Computed values

With r²SCAN, we obtain for BaCdCu2O4 (space group Cmmm) (remark: doubtful: the cell and its end members may not have kept one structure) an energy of mixing from BaCu3O4 and BaCd3O4 in the Cmmm structure of 95.13 meV/atom.